Simulation summary

WC predicts that Cd<sub>2</sub>ZnHgSe<sub>2</sub>Te<sub>2</sub> [Cm, no. 8] (remark: doubtful: it includes the strain energy of another functional's geometry) has a formation energy per atom of -0.30 eV per atom. r2SCAN+D3(BJ) gives Os<sub>3</sub>O<sub>6</sub>BrCl<sub>5</sub> [Fmm2, no. 42] a formation energy per atom of -0.78 eV per atom.